Compound & Symmetry & System & Method & Remark & Result \\
\hline
non-crystalline In-Zn oxide of metal composition In:Zn = 1:3 & - & O atom (bonded to 4 Zn; 2.95 Å from the defect) at interstitial H (charge -1; as a hydroxyl; nearest metals Zn at 2.5 Å, Zn at 2.6 Å, Zn at 2.7 Å, Zn at 2.7 Å and Zn at 2.8 Å) & HSE06 on r2SCAN geometries & such values missed their lab check; a learned potential made the glass; it may ionize in a larger cell; metals trap two of the electrons, and in HSE06 such forms are almost never as stable as charge +1; includes a lasting rearrangement of the glass; the sign means little, as η is near 1 & NQCC C_Q for ¹⁷O 1.39 MHz \\
MgO & Fm-3m & Li on Mg's site next to Na on Mg's site, in its lowest form at each charge & HSE & not checked against measurements & (0/-) CTL above the VBM 0.60 eV; pressure dependence of the (0/-1) level above E_V, d(E_T − E_V)/dP -1 meV/GPa; pressure dependence of the (0/-1) level depth below E_C, d(E_C − E_T)/dP 65 meV/GPa \\
reaction of Ni(dmap)2 with CH3 in the gas phase to form Ni(CH3N(CH3)CH2CH(CH2)O)(dmap) + CH4 & - & dmap: 1-dimethylamino-2-propoxide & ωB97M-V//ωB97X-D3(BJ) & this method missed its lab check on activation energies & doublet TS enthalpy relative to isolated reactants (T = 298 K) 53.3 kJ/mol \\
amorphous SiO2 surface with OSiMe3 and OH coverages of 2.1 and 2.1 nm⁻², respectively & - & etch step (*O)3Si(OH) + HF(g) + NH3(g) → (*O)3SiF + H2O(g) + NH3(g) (HF replacing OH, with NH3 as the proton's relay), surface Si with pre-reaction bonds to O of 1.60, 1.61, 1.62 and 1.65 Å, of which the 1.62 Å one breaks, lateral cell area 1.45 nm² & r2SCAN+rVV10 & one patch of a glass that a learned potential made; one site of one small amorphous model & outward surface dipole change per cell from before to after the step, with any gas-phase product removed 0.15 e Å \\